Simulation summary

V3Fe3H (space group P4/mmm)
functional: r2SCAN, from the Fermi surface
average unscreened plasma frequency: 3.64 eV

RbCu6P2 (space group P4/mmm, no. 123)
functional: r2SCAN+rVV10, from the Fermi surface
average unscreened plasma frequency: 4.51 eV

ScNbNi2P2 (space group P2_1/m, no. 11)
functional: r2SCAN, from the Fermi surface
average unscreened plasma frequency: 1.72 eV

LiBaGe2 (space group Pnma, no. 62)
functional: r2SCAN, from the Fermi surface
average unscreened plasma frequency: 2.29 eV

Zr8Ti2Sb7 (space group Pnnm, no. 58)
functional: r2SCAN, from the Fermi surface
average unscreened plasma frequency: 1.78 eV

YIrGe (space group Pnma, no. 62)
functional: r2SCAN, from the Fermi surface
average unscreened plasma frequency: 2.66 eV

zeta-Nb4C3
functional: r2SCAN+rVV10, from the Fermi surface
average unscreened plasma frequency: 3.49 eV

cubic SrWO3
functional: r2SCAN, from the Fermi surface
average unscreened plasma frequency: 3.68 eV

W2Os2Al11 (space group P-1, no. 2)
functional: r2SCAN, from the Fermi surface
average unscreened plasma frequency: 1.71 eV

Pb5Hg2Pd4Se5 (space group P4/mmm, no. 123)
functional: r2SCAN, from the Fermi surface
average unscreened plasma frequency: 2.23 eV

Ta3Te4 (space group P6_3/m, no. 176)
functional: r2SCAN+rVV10, from the Fermi surface
average unscreened plasma frequency: 1.92 eV

Ta2V3Ga (space group Cmcm)
functional: r2SCAN, from the Fermi surface
average unscreened plasma frequency: 2.75 eV

Heusler Pd2MnSn
functional: r2SCAN, from the Fermi surface
average unscreened plasma frequency: 6.80 eV

TiMoB4 (space group P6/mmm, no. 191)
functional: r2SCAN, from the Fermi surface
average unscreened plasma frequency: 6.40 eV

Sc2HfNi2Ge3 (space group Cmcm)
functional: r2SCAN, from the Fermi surface
average unscreened plasma frequency: 2.83 eV

Nb3HTe2 (space group Imm2)
functional: r2SCAN+rVV10, from the Fermi surface
average unscreened plasma frequency: 3.26 eV

YCd2In (space group Fm-3m, no. 225)
functional: r2SCAN, from the Fermi surface
average unscreened plasma frequency: 3.93 eV

Ca2Au2SiAs (space group P-6m2)
functional: r2SCAN+rVV10, from the Fermi surface
average unscreened plasma frequency: 4.08 eV

Ba6InN2 (space group P-6m2, no. 187)
functional: r2SCAN, from the Fermi surface
average unscreened plasma frequency: 1.64 eV

Na2Hg3PbBi4 (space group P4/mmm, no. 123)
functional: r2SCAN+rVV10, from the Fermi surface
average unscreened plasma frequency: 5.84 eV

Ta2BSe2 (space group R-3m)
functional: r2SCAN+rVV10, from the Fermi surface
average unscreened plasma frequency: 3.99 eV

BaMgGa (space group P-62m, no. 189)
functional: r2SCAN, from the Fermi surface
average unscreened plasma frequency: 1.45 eV

Lu4CuTe8 (space group Pm, no. 6)
functional: r2SCAN+rVV10, from the Fermi surface
average unscreened plasma frequency: 3.60 eV

YMgTl (space group P-62m)
functional: r2SCAN+rVV10, from the Fermi surface
average unscreened plasma frequency: 1.44 eV

K2LaAu2Se2 (space group R-3m, no. 166)
functional: r2SCAN, from the Fermi surface
average unscreened plasma frequency: 2.66 eV

rock-salt tin antimonide
functional: r2SCAN, from the Fermi surface
average unscreened plasma frequency: 8.67 eV

CsP2 (space group Cmcm, no. 63)
functional: r2SCAN+rVV10, from the Fermi surface
average unscreened plasma frequency: 2.14 eV

LuNiSi3 (space group Cmmm, no. 65)
functional: r2SCAN, from the Fermi surface
average unscreened plasma frequency: 4.41 eV

TiTa2Te6 (space group P-31m, no. 162)
functional: r2SCAN+rVV10, from the Fermi surface
average unscreened plasma frequency: 3.71 eV

Y3Zn11 (space group Immm, no. 71)
functional: r2SCAN+rVV10, from the Fermi surface
average unscreened plasma frequency: 4.17 eV